Calculated properties

Q: What does PBE+U give for Mg₂V₃O₈ [#159]?
A: The formation energy is -2.68 eV/atom.

Task: estimate the PET-MAD-S 1.6 (machine-learned potential) result for a sheet of AsP (remark: doubtful: it relaxed to a cell whose proportions differ from the given one's by over 8%).
Answer: formation energy 0.07 eV/atom